GFN1-xTB (tight binding) predicts that SnGe [F-43m] has an energy relative to the P2/c structure of 118.8 meV/atom. WC predicts that fergusonite YNbO4 [C2/c] (remark: doubtful: it includes the strain energy of another functional's geometry) has an energy relative to the P2/c structure of -0.28 meV/atom. WC gives M-type YTaO4 (remark: doubtful: it includes the strain energy of another functional's geometry) an energy relative to the P2/c structure of 5.24 meV/atom. GGA-PBE gives SiSn [#186] an energy relative to the P2/c structure of -126.7 meV/atom. MS2 gives LuTaO4 [Pc] (remark: doubtful: it includes the strain energy of another functional's geometry) an energy relative to the P2/c structure of 32.67 meV/atom.